DFT results

compound & symmetry & functional & bulk elastic modulus [GPa] \\
\hline
AlB2N2P & I-4m2 & PET-OMat-S (machine-learned potential) & 202 \\
TaNbAsP & Pc & PBEsol & 197 \\